DFT results

Within r²SCAN with a full core hole, the mean spectrum of 8 random O atoms in amorphous form of Ga2O3 (defect-free, melt-quenched sample 1, broadened by 1 eV, energy scale aligned to the experimental peak of ZnO) (remark: not checked against measurements; a learned potential made the glass) is found to have an O K-edge XANES peak height (absolute cross section, peak 1 of 2) of 1.04 Mb and a maximum cross-section σ_max of O K-edge absorption peak 2 of 2 of 0.93 Mb.

Within ωB97M-V without VV10//ωB97X-D3(BJ), gaseous InCl2(OH2) (name: aquadichloroindium) (remark: not checked against measurements) is found to have a mean static electronic polarizability ⟨α⟩ of 11.7 Å^3.

Within B3LYP-D4/C-PCM, the second intermediate in the aqueous oxidation of the Ge-Si bond of Ge(OSiH3)3-SiH3 (a cluster model of SiGe under its native oxide) by HO2⁻ (3 further explicit waters, etchant at 1 mol/L, multistep oxidation; at this point: with the bond whole) is found to have a distance between the central Ge and the leaving Si of 2.471 angstrom.

Within optB88-vdW//rev-vdW-DF2, SiCl3I(ads) on Si-terminated MoSi2(112), tetragonal phase (remark: the same calculation in rev-vdW-DF2 missed its lab check on binding energies) is found to have a harmonic Gibbs free energy of adsorption at 10 Pa and 200 °C of 0.65 eV, a harmonic Gibbs free energy of adsorption at 10 Pa and 300 °C of 0.90 eV and a harmonic Gibbs free energy of adsorption at 10 Pa and 400 °C of 1.15 eV.

The reaction O-H* + SiH2(NHtBu)2 → O-SiH(NHtBu)2* + H2 (first ligand exchange) on (101) face of α-cristobalite (SiO2) bearing 4.9 single silanols (≡Si–OH) per square nanometre (1.63 nm² surface cell) was studied in HSE06-D3(BJ)//r²SCAN+rVV10, where its theoretical thin-slab band gap including surface states before the reaction equals 7.75 eV, its energy of the slab's highest occupied state with respect to vacuum prior to reaction equals -9.20 eV, its lowest unoccupied orbital energy of the unreacted slab on the vacuum scale equals -1.44 eV, its theoretical transition-state bandgap of the thin slab with surface states included equals 5.62 eV, its theoretical gap between the highest occupied and lowest unoccupied levels of the reacted thin slab (surface states included, any gaseous product removed) equals 5.56 eV and its slab HOMO energy vs. vacuum after reaction (any gas-phase product removed) equals -6.57 eV.

polar orthorhombic (Pca21) ZrO2 with Mg on 6.25% of the cation sites and compensating vacancies on 3.12% of the O sites (0 GPa, one Zr30Mg2O62 quasirandom supercell, spatially uniform +P to −P switching, cross-plane oxygen motion through Pbcm) was studied in DFT-PBEsol (remark: not checked against measurements), where its polarization switching barrier equals 134.5 meV per formula unit, its energy difference between the reversed and initial states at fixed dopant positions equals 19.8 meV per formula unit and its Ps = ΔP/2 along the c axis equals 71.3 μC/cm².

the aqueous reaction with reactants H2O and SiH(GeH3)2(SiH3) and products SiH(OH)(GeH3)2 and SiH4 (1 molar in pure water, molecules treated as undissociated, explicit solvent omitted) was studied in LC-ωPBE-D3(BJ)/SMD//B3LYP-D4 (remark: checked against only a few measurements), where its G(products) − G(reactants) at 25 °C equals -49.0 kJ mol⁻¹.

scandium monosilicide in Cmcm, orthorhombic (Si-rich by 0.2 at.%) was studied in RPBE + transition-state theory with r²SCAN vibrations (remark: the same calculation in r2SCAN missed its lab check on diffusion in compounds; a lower path may exist), where its Ea of the net-transport (non-tracer) diffusivity of Sc along b at 300 °C equals 2.29 eV, its base-10 logarithm of the net-transport diffusion coefficient of scandium along [010], as distinct from its tracer value, in cm²/s at 100 °C equals -35.4, its base-10 logarithm of the net-transport diffusion coefficient of scandium along [010], as distinct from its tracer value, in cm²/s at 300 °C equals -24.6 and its base-10 logarithm of the net-transport diffusion coefficient of scandium along [010], as distinct from its tracer value, in cm²/s at 400 °C equals -21.6.

The reaction Ru(EtCp)2 → C14H17Ru* + H* (by C-H scission; Ru(EtCp)2 = bis(ethylcyclopentadienyl)ruthenium) at a full inhibitor layer of N,N-dimethylaniline (bound by PhNMe2 → C8H10N* + ½ H2; 1.9 per nm²), less one molecule per cell, on pristine Ru(0001) (1.57 nm² surface unit cell) was studied in optB88-vdW//r²SCAN+rVV10 (remark: not checked against measurements; from a constrained structure, not a true saddle), where its ΔE‡ relative to the separated reactants equals -1.05 eV and its transition-state destabilization by the inhibitor (positive if raised), inhibited minus uninhibited surface at their respective best sites equals 0.62 eV.

The band of the scissor of NH2 bonded to Si (6 modes per cell) at the reacting site after the step N-MoF5* + N2H4 → N-MoF4(NHNH2)* + HF (earlier: MoF6 binds at N-H and loses F as HF; one surface proton had also moved) on β-Si3N4(0001) covered with NH2 (6.0 nm⁻²) and NH (6.0 nm⁻²) (1.5 nm² supercell) was studied in rev-vdW-DF2 (remark: such values missed their lab check in r2SCAN+rVV10; the product may have lower forms), where its intensity-weighted mean harmonic frequency equals 1527 cm^-1.

a 5-atom Ni cluster on Cu(111) (lowest form found, unreacted with the surface) was studied in RPBE (remark: the same calculation in r2SCAN+rVV10 missed its lab check), where its cluster binding energy per atom vs. separated adatoms on the surface (positive = bound) equals 0.63 eV, its dissociation energy for loss of one atom as an isolated adatom equals 0.93 eV, its E_f/atom, referenced to the bulk metal equals 0.92 eV, its average binding energy per atom of the supported cluster, free-atom reference (positive = bound) equals 3.21 eV and its dissociation energy into adsorbed 3-atom and 2-atom clusters equals 1.14 eV.

Within rev-vdW-DF2, MoBr* → Mo* + Br* on Si-terminated Mo3Si(110) is found to have a r(Mo···Br) of the scissile bond in the transition structure of 4.01 angstrom, a magnitude of the TS imaginary frequency with the slab atoms held fixed of 36 cm^-1, a net adsorbate charge at the transition state from Bader analysis of -0.31 e and a zero-point energy correction to the forward activation energy of -0.01 eV.

an isolated pair of neutral Xe and Cs atoms (lowest electronic state found, spin-unrestricted) was studied in scalar-relativistic r²SCAN, where its spin-squared expectation value ⟨S²⟩ at 1.4 Å equals 3.76, its spin-squared expectation value ⟨S²⟩ at 1.5 Å equals 3.76, its spin-squared expectation value ⟨S²⟩ at 1.6 Å equals 3.76, its spin-squared expectation value ⟨S²⟩ at 1.8 Å equals 0.75, its spin-squared expectation value ⟨S²⟩ at 2 Å equals 0.75 and its spin-squared expectation value ⟨S²⟩ at 2.2 Å equals 0.75.

A silicon–carbon divacancy (V_Si–V_C) in 4H-silicon carbide (4H polytype, charge -3, spin 1/2, on the hexagonal site of C and the quasi-cubic site of Si, about Cs symmetry, nucleus: Si with 4 C at 1.88 Å, 3.06 Å from the atom with the most spin, mean of 2 alike) was studied in r²SCAN on HSE06 geometries (remark: the isotropic part lacks core polarization), where its isotropic hyperfine constant a(²⁹Si) equals -26.1 MHz and its A_dip(²⁹Si) (A∥ = A_iso + 2A_dip) equals -2.25 MHz.

N on O's site next to N on O's site in InGaZnO4 in P2/m (with its cations ordered, in its lowest form at each charge) was studied in DFT-HSE06 (remark: not checked against measurements), where its relaxation volume of the defect with charge +1, electron chemical potential at the VBM equals 4.7 Å^3 and its relaxation volume (charge state +1, electron reservoir at the CBM) equals 8.4 Å^3.

Within B2GP-PLYP-D3(BJ)//ωB97X-D3(BJ), the gas-phase dissociative electron attachment e⁻ + InH2(tBu) → InH(tBu)⁻ + H (remark: not checked against measurements) is found to have a thermochemical threshold at 0 K of 1.47 eV.

the gas-phase reaction e + Au(N2) → Au⁺ + N2 + 2e was studied in r²SCAN-D4//ωB97X-D3(BJ) (remark: not checked against measurements), where its thermochemical threshold at 0 K equals 9.64 eV.

polar orthorhombic (Pca21) Hf0.5Zr0.5O2 with Gd on 6.25% of the cation sites, Ti on 3.12% of the cation sites and compensating vacancies on 1.56% of the O sites (stress-free, one quasi-random Zr15Hf14Gd2TiO63 cell, uniform polarization reversal through the tetragonal structure) was studied in r²SCAN+rVV10 (remark: 4f levels left out), where its VTS per cation equals 33.79 Å^3 and its theoretical energy gap (at the transition state) equals 3.25 eV.

Within B3LYP-D4/C-PCM, the aqueous cleavage of the Si-O bond of Si((CH2)3NH2)(OH)2-OSiH3 (a cluster model of a low-k film or a silane's monolayer) by OH⁻ (with 3 extra explicit water molecules and 1 M etchant, via an associative route) (remark: this method missed its lab check) is found to have an increase in Gibbs energy at 25 °C across the pair of points setting the barrier in ωB97M-V of 81.4 kJ mol⁻¹.

Ti on Si's site in diamond cubic Si in Fd-3m (neutral, 1e20 defects/cm³) was studied in PBEsol (partly with r²SCAN force constants) + T-matrix and Boltzmann transport (remark: the same calculation in r2SCAN missed its lab check; from a small supercell, whose images affect the defect strongly), where its κL (300 K, defect mass perturbation only) equals 112 W/m-K and its lattice thermal conductivity at 300 K with defect scattering from force-constant changes only equals 59.9 W/m-K.

the gas-phase reaction MoOBr4 → MoOBr3 + Br was studied in ωB97M-V//PBE0-D3(BJ) (remark: not checked against measurements; unsure, as CCSD(T) disagrees), where its ΔH_298K of reaction equals 99.9 kJ mol⁻¹.

TiCl4 on clean ZrN(100) (non-dissociative adsorption, θ = 0.73 nm⁻²) was studied in vdW-DF2 (remark: the same calculation in r2SCAN+rVV10 missed its lab check), where its adsorption energy, negative when adsorption is favourable equals -4.76 eV.

Mo((CH3)3CN)2Cl2 adsorbed on Mo(110) was studied in optB88-vdW//rev-vdW-DF2 (remark: the same calculation in rev-vdW-DF2 missed its lab check; some starts fell apart, so it may be short-lived), where its surface binding energy of the adsorbate, Eb (negative if bound) equals -5.54 eV and its E_form (ref. Mo(s), CH4(g), NH3(g), HCl(g), H2(g)) equals -0.56 eV.

Tetrakis(tert-butoxo)hafnium adsorbed on a full inhibitor layer of acetic acid (bound by AcOH + OH* → C2H3O2* + H2O; 6.7 per nm²), less one molecule per cell, on amorphous HfO2 surface bearing 6.7 OH groups per nm² (1.19 nm² surface unit cell) was studied in ωB97M-V//r²SCAN+rVV10 (remark: not checked against measurements; crowded by its periodic images; includes a rearrangement of the surface; one patch of a glass that a learned potential made), where its adsorption energy of the intact molecule, negative when bound equals -1.38 eV.

An O atom (bonded to 1 In, 2 Ga and 1 Zn; 3.35 Å from the defect) at an O vacancy (charge 0; the missing O was bonded to 1 In, 2 Ga and 1 Zn; nearest metals Ga at 1.6 Å, In at 1.7 Å, Ga at 2.1 Å, Zn at 2.5 Å and Zn at 3.6 Å) in amorphous In-Ga-Zn-O (In:Ga:Zn = 1:2:1) was studied in DFT-r2SCAN (remark: such values missed their lab check; a learned potential made the glass; the sign means little, as η is near 1), where its NQCC C_Q for ¹⁷O equals -1.91 MHz and its EFG asymmetry parameter η equals 0.91.

Within PBE0-D3(BJ)//ωB97X-D3(BJ), the gas-phase dissociative electron attachment e⁻ + MoCp2(NH2) → MoCp(NH2)⁻ + Cp (remark: not checked against measurements) is found to have a thermochemical threshold at 0 K of 3.13 eV.

the gas-phase dissociative ionization e⁻ + EtOH → CH2CH2OH⁺ (rearranged) + H + 2 e⁻ (parent molecule: ethanol) was studied in r²SCAN-D4//ωB97X-D3(BJ), where its thermochemical threshold at 0 K equals 10.56 eV.

the gas-phase reaction Al(CH3CH(CH2)CH3)2(iPr-amd) → AlH(CH3CH(CH2)CH3)(iPr-amd) + CH3C(CH2)CH3 (iPr-amd: N,N'-diisopropylacetamidinate) was studied in ωB97M-V//PBE0-D3(BJ) (remark: this method missed its lab check), where its ΔH_298K of reaction equals 108.6 kJ mol⁻¹.

Within RPBE//r²SCAN+rVV10, the reaction SiH2* → SiH* + H* (decomposition of an adsorbed fragment; the group's H moves to a surface Si atom that is two bonds from its site) bridging the two atoms of one dimer (Si and Si) on otherwise clean Si(001)-2×1, with one P atom just under the site (2.36 nm² cell) (remark: not checked against measurements) is found to have a ΔrE of -0.20 eV.

Within r²SCAN + a Boltzmann size-effect model, γ-TiCu (J ⟂ [1-10] within the (110) surface plane, single crystal, Fuchs-Sondheimer-type diffuse surfaces with p = 0) (remark: not checked against measurements; its bulk resistivity comes from a calculation that missed its lab check) is found to have a ρ(295 K) of a square wire, w = h = 5 nm of 56.8 μΩ-cm, a ρ(295 K) of a square wire, w = h = 10 nm of 41.2 μΩ-cm and a ρ(295 K) of a square wire, w = h = 20 nm of 33.3 μΩ-cm.

Within scalar-relativistic PBE0, the Li–Cs pair (neutral atoms, isolated) (lowest state found, referenced to the free atoms) (remark: not checked against measurements) is found to have a pair interaction energy at an interatomic distance of 0.1 Å of 10931.6 eV, a pair interaction energy at an interatomic distance of 0.125 Å of 7568.3 eV, a pair interaction energy at an interatomic distance of 0.15 Å of 5540.8 eV, a pair interaction energy at an interatomic distance of 0.2 Å of 3282.3 eV, a pair interaction energy at an interatomic distance of 0.25 Å of 2078.7 eV and a pair interaction energy at an interatomic distance of 0.3 Å of 1381.5 eV.

Within PBEsol + Boltzmann transport with a constant mean free path, Y5Ge3C in P63/mcm, hexagonal (structure optimized with r2SCAN) (remark: not checked against measurements) is found to have a three-axis-averaged transverse orbital Δρ/ρ(0) at Bℓ = 100 T nm (ℓ the mean free path) of 3.3 %, a three-axis-averaged transverse orbital Δρ/ρ(0) at Bℓ = 1000 T nm (ℓ the mean free path) of 61 %, an ordinary (orbital) longitudinal magnetoresistance averaged over three axes at a field–mean-free-path product of 100 T nm of 1.6 % and an ordinary (orbital) longitudinal magnetoresistance averaged over three axes at a field–mean-free-path product of 1000 T nm of 23 %.